compound; symmetry; case; theory; remark; lowest mode-I Griffith critical stress intensity KG among all crack-front directions [MPa m^0.5]; ideally brittle (Griffith) mode I toughness, maximised over crack front orientation [MPa m^0.5]
NbAl3; I4/mmm; cleavage on the (110) plane, D022 structure; DFT (r2SCAN); "this method missed its lab check; r2SCAN probably overstates the clean faces' magnetism; leaves out plastic flow and lattice trapping"; 1.04; 1.09